Calculated properties

Calculations on a (10$\bar{1}$0)-oriented surface of NbPdSi in P$\bar{6}$2m (t$_{film}$ = 9.2 Å) with r²SCAN yield an average nearest-neighbor distance of 2.485 Å, a slab thickness between the outermost nuclei of 8.044 Å and a separation of the closest pair of atoms of 2.342 Å.
With r²SCAN, we obtain for a (0001)-oriented surface of Mn$_{3}$Ni in P6$_{3}$/mmc (t$_{film}$ = 3.9 Å) an average nearest-neighbor distance of 2.259 Å, a slab thickness between the outermost nuclei of 2.061 Å and a separation of the closest pair of atoms of 2.215 Å.
Calculations on the (100) surface of CdHg2ZnS4 in I-42m (8.6 Å film) with HSE06 yield an average nearest-neighbor distance of 2.352 Å, a slab thickness between the outermost nuclei of 9.025 Å and a separation of the closest pair of atoms of 2.263 Å.
With r²SCAN, we obtain for a (001)-oriented surface of Ca$_{4}$IrPt in C2/c (t$_{film}$ = 7.8 Å) an average nearest-neighbor distance of 2.801 Å, a slab thickness between the outermost nuclei of 6.196 Å and a separation of the closest pair of atoms of 2.609 Å.
With HSE06, we obtain for the (11-20) surface of PbAl2ZrO6 in P-3m1 (3.4 Å film) an average nearest-neighbor distance of 1.885 Å, a slab thickness between the outermost nuclei of 2.215 Å and a separation of the closest pair of atoms of 1.727 Å.
Calculations on a (11$\bar{2}$0)-oriented surface of SrLaZn$_{2}$Si$_{2}$ in P$\bar{3}$m1 (t$_{film}$ = 8.4 Å) with r²SCAN yield an average nearest-neighbor distance of 2.628 Å, a slab thickness between the outermost nuclei of 6.481 Å and a separation of the closest pair of atoms of 2.322 Å.
Calculations on a (010)-oriented surface of Pt$_{6}$Ge$_{3}$Si in Amm2 (t$_{film}$ = 3.5 Å) with r²SCAN yield an average nearest-neighbor distance of 2.370 Å, a slab thickness between the outermost nuclei of 3.789 Å and a separation of the closest pair of atoms of 2.273 Å.
With PBEsol, we obtain for a thin film exposing the (11$\bar{2}$0) face of MgYAu$_{4}$Zn$_{2}$ (t ≈ 9 Å, outermost Au atoms replaced with Ag) an average nearest-neighbor distance of 2.700 Å, a height difference Δz between the highest and lowest atoms of 7.022 Å and a distance from a substituent to the closest unsubstituted atom of the slab of 2.667 Å.
With HSE06, we obtain for a (010)-oriented surface of strontium disulfide in C2/c (t$_{film}$ = 9.0 Å) an average nearest-neighbor distance of 2.381 Å, a slab thickness between the outermost nuclei of 7.757 Å and a separation of the closest pair of atoms of 2.106 Å.
Calculations on a (0001)-oriented surface of BiAs$_{3}$ in R$\bar{3}$m (t$_{film}$ = 7.3 Å) with PBEsol yield an average nearest-neighbor distance of 2.598 Å, a slab thickness between the outermost nuclei of 5.126 Å and a separation of the closest pair of atoms of 2.519 Å.
Calculations on a (110)-oriented surface of CsCl-type LaTl (t$_{film}$ = 11.1 Å) with r²SCAN yield an average nearest-neighbor distance of 3.420 Å, a slab thickness between the outermost nuclei of 8.686 Å and a separation of the closest pair of atoms of 3.384 Å.
With r²SCAN, we obtain for a (110)-oriented surface of IrNiSi in F$\bar{4}$3m (t$_{film}$ = 3.8 Å) an average nearest-neighbor distance of 2.322 Å, a slab thickness between the outermost nuclei of 1.971 Å and a separation of the closest pair of atoms of 2.314 Å.